Relaxed structures from a DFT study of a free-standing (100) film of 8 cation layers cut from cubic (Fm-3m) HfO2; bare

They can include metastable forms, forms that only their symmetry keeps from distorting, and reference structures, such as a clean host or a free molecule. Many lattices were held, and may come from another functional. Learned potentials proposed many of the starting structures, and made any amorphous part.

A film (16 Hf and 32 O atoms), relaxed in r2SCAN+rVV10:
48
Lattice="5.0398 0 0 0 5.0398 0 0 0 34.1" pbc="T T F"
O 1.263 1.276 6.996
O 3.782 3.795 6.996
Hf 0.002 0.015 7.937
Hf 2.522 2.535 7.938
O 3.785 1.277 8.872
O 1.265 3.799 8.872
O 1.262 1.275 9.59
O 3.781 3.793 9.59
Hf 5.025 2.518 10.562
Hf 2.505 5.038 10.561
O 3.768 1.258 11.56
O 1.247 3.779 11.56
O 1.248 1.257 12.156
O 3.767 3.777 12.156
Hf 2.51 2.514 13.164
Hf 5.03 5.033 13.164
O 3.773 1.258 14.182
O 1.253 3.777 14.182
O 1.255 1.258 14.734
O 3.775 3.778 14.734
Hf 2.516 0 15.756
Hf 5.036 2.519 15.755
O 3.776 1.259 16.78
O 1.257 3.778 16.78
O 1.257 1.259 17.321
O 3.777 3.779 17.321
Hf 2.517 2.518 18.344
Hf 5.037 5.038 18.345
O 3.781 1.262 19.366
O 1.262 3.783 19.366
O 1.262 1.264 19.918
O 3.782 3.784 19.918
Hf 2.525 0.005 20.936
Hf 0.005 2.525 20.937
O 3.78 1.269 21.944
O 1.258 3.792 21.944
O 1.259 1.271 22.54
O 3.778 3.789 22.541
Hf 0.005 0.005 23.537
Hf 2.525 2.525 23.54
O 3.778 1.258 24.511
O 1.257 3.78 24.51
O 1.258 1.259 25.228
O 3.776 3.777 25.228
Hf 2.52 0.001 26.162
Hf 0 2.521 26.162
O 3.78 1.26 27.104
O 1.259 3.781 27.104
